With DD-RSH-CAM, we obtain for Zr_Hf in monoclinic hafnium oxide (P2₁/c) a nearest-neighbour Zr–O distance, charge state 0 of 2.03 Å, a displacement of Zr from the lattice site in charge state 0 of 0.01 Å, a nearest-neighbour Zr–O distance, charge state -1 of 2.11 Å and a displacement of Zr from the lattice site in charge state -1 of 0.07 Å.

Calculations on a C atom (in C8H25HfN4; bonded to 3 H and N; one of 8 alike) of reacted Hf(NMe2)4 (turned into C8H25HfN4 (with H from the slab, on In and O)) on hydroxylated bixbyite In2O3(111), with 3.4 bridging OH per nm² (coverage 0.56 per nm²) with PBEsol ΔSCF on r²SCAN+rVV10 geometries (remark: not checked against measurements; other products may be lower) yield a core-level C 1s binding-energy shift relative to C bonded to 3 H and N in gaseous Hf(NMe2)4, a mean over 8 such atoms of -1.05 eV.

Calculations on F occupying the oxygen site in amorphous 2:1:2 In-Ga-Zn oxide (threefold O site in the pristine host, with Zn at 1.97 Å and In at 2.04 and 2.09 Å) with HISS (remark: a learned potential made the glass; not checked against measurements; one site in one model) yield a Fermi level, counted upwards from the conduction band minimum, at which the ion takes two electrons and parts into a neutral O vacancy and a distant ion (charge +1) of 0.78 eV.

Calculations on the reaction SnH2* → SnH* + H* (decomposition of an adsorbed fragment; the group's H moves to a surface Ge atom that is two bonds from its site) bridging the two atoms of one dimer (Ge and Ge) on Ge(001) 2×1 surface without co-adsorbates (2.56 nm² slab cell) with r²SCAN+rVV10 yield a ΔZPE‡ of -0.06 eV and a ΔE_ZPE of the reaction of 0.02 eV.

Calculations on interstitial Ni in a-Si:H with 10 at.% H (defect charge 0, energetically preferred site of each cell, arithmetic mean over cells) with r²SCAN+rVV10 on r²SCAN geometries (remark: not checked against measurements; a learned potential made the glass; the glass settled further in some cells) yield a solution energy referenced to bulk Ni of -0.59 eV and an E_sol vs. isolated Ni atom of -5.44 eV.

With ωB97M-V//ωB97X-D3(BJ), we obtain for gaseous Mo(SiH3O)(SiH3)Cl3 a 2S+1 (ground state) of 2.

Calculations on a Ga atom (bonded to 4 O; to 5 O without the defect; 3.95 Å from the defect) at an O vacancy with one H 2.1 Å away (charge -1; as H on metal; the missing O was bonded to 2 In and 1 Ga; the metals nearest to the vacant site are Ga at 1.6 Å, In at 2.0 Å, In at 2.2 Å, In at 3.7 Å and Ga at 3.7 Å) in amorphous ternary oxide containing indium and gallium in a mole ratio of 1 to 1 with HSE06 on r²SCAN geometries (remark: such values missed their lab check; a learned potential made the glass; it may ionize in a larger cell; metals trap two of the electrons, and in HSE06 such forms are almost never as stable as charge +1) yield a nuclear quadrupole coupling constant C_Q of ⁷¹Ga of 21.5 MHz.

With harmonic transition-state theory on rev-vdW-DF2, we obtain for the Ta(CH₂)(CH₃)₂Cl₂–H bond-breaking step Ta(CH₃)₃Cl₂* → Ta(CH₂)(CH₃)₂Cl₂* + H* on Si-terminated TaSi₂(101̄2) with 3.9 N(CH₃)₂ nm⁻² preadsorbed (simulation cell of 1.53 nm² in the surface plane) (remark: this method missed its lab check on clean surfaces' barriers; the surface itself rearranges; the layer rearranges into a higher form than its reference, and a lower one may exist; getting through the layer probably has a higher barrier; may be too fast, as any rise to the separated fragments isn't counted) a log10 k_fwd (s⁻¹) at 200 °C of -9.0, a log10 k_fwd (s⁻¹) at 300 °C of -6.0, a log10 k_fwd (s⁻¹) at 400 °C of -3.9 and a log₁₀ of the reaction probability per gas-surface collision at 300 °C, without blocking by the layer of -19.5.

Calculations on an O atom (in OH; bonded to H, and to 2 Al of the surface) of the adsorbed product of the step H2O → OH* + H* (H2O dissociates at a bond to H) on uncovered (111) face of aluminum (θ = 0.91 nm⁻²) with r²SCAN ΔSCF on r²SCAN+rVV10 geometries (remark: its lab check passed, but had no case like this; the product may have lower forms) yield an O 1s core-level binding energy relative to E_F (calibrated against one experimental peak) of 532.00 eV.

With r²SCAN with HSE06 band edges, we obtain for Pdᵢ in cubic lanthanum oxide (remark: a lower state may be missing; less sure for a partly filled d or f shell; r2SCAN misplaces the host's 4f levels; a charge may not be stable; the host's gap may be too narrow) a (3+/2+) defect level above the top of the valence band of 1.09 eV and a (3+/2+) defect level below the bottom of the conduction band of 3.83 eV.

With hybrid DFT (HSE06), we obtain for Al_Si–Hᵢ in hafnium silicate (I4₁/amd) (charge +1, spin 1/2, about C1 symmetry, nucleus: O with 1 Si at 1.63 Å and 2 Hf at 2.11 to 2.31 Å, 2.83 Å from the atom with the most spin) an a_iso(¹⁷O) of -3.87 MHz, a ¹⁷O anisotropic hfi parameter (A∥ − a)/2 of -4.35 MHz, a site spin magnetisation (Voronoi-cell integration) of 0.022 electrons, a net s-electron spin within the atom's projector augmented-wave sphere of 0.001 electrons and an integrated p spin density inside the atomic PAW sphere of 0.021 electrons.

With DFT (r2SCAN), we obtain for an H atom (neighbours Zn at 1.78 Å (which has 5 O), In at 1.92 Å (6 O); nearest O at 2.50 and 2.57 Å) at interstitial H (charge -1; as H on metal; nearest metals Zn at 1.8 Å, In at 1.9 Å, In at 2.9 Å, In at 3.3 Å and In at 3.4 Å) in amorphous 10:1:1 indium-gallium-zinc oxide (remark: such values missed their lab check, which had only other elements; a learned potential made the glass; the structure isn't a minimum in HSE06; usually not the lowest form at this charge) a C_Q(²H) of 0.038 MHz and a η_Q of 0.56.

Calculations on CH₃OH(a) → CH₃O(a) + H(a) on Ru(101̄5) precovered with 1.2 2,4-dimethylpentadienyl/nm² (1.69 nm² cell, dmpd: 2,4-dimethylpentadienyl) with RPBE//rev-vdW-DF2 yield an activation energy from the adsorbed reactant of 0.62 eV and a reverse barrier referenced to the products adsorbed separately of 1.30 eV.

Calculations on C on O's site with added H near the interface of amorphous Al2O3 on β-Ga2O3(-201) (0.8 Å into β-Ga₂O₃ from interface 1) with hybrid DFT (HSE06) (remark: one site in one model; the passivant doesn't stay bonded at the defect; the defect moves or rebonds away from this site) yield a total spin moment in charge state +7 of 0.00 μB.

With RPBE on r²SCAN geometries, we obtain for La_Co in cobalt disilicide (Fm3̄m) (chemical potentials bounded by the elemental phases or spontaneous vacancy formation, competing compounds not considered) (remark: not checked against measurements) a dissolution energy of La from bulk La (Co-rich) of 4.65 eV and a dissolution energy of La from bulk La (Si-rich) of 3.41 eV.

With RPBE//rev-vdW-DF2, we obtain for Ir(Me-amd)(CO)₂* → Ir(CH₃NC(CH₃)NCH₂)(CO)₂* + H* over Ir(111) at 23.6 preadsorbed B per nm² (1.61 nm² cell, Me-amd: N,N'-dimethylacetamidinate) (remark: the surface itself rearranges; the layer rearranges into a higher form than its reference, and a lower one may exist; the search may have missed a lower arrangement of the layer; the barrier may be too low, as DFT didn't follow the whole path; the clean surface's cell may differ in width) a change in transition-state energy from the clean surface, with both energies relative to the gas of 0.15 eV.